First-principles data

Compound & Symmetry & Theory & Calculated direct gap E$_{g}$^dir [eV] \\
\hline
CSe2 & Cmce & DFT-HSE06 & 2.67 \\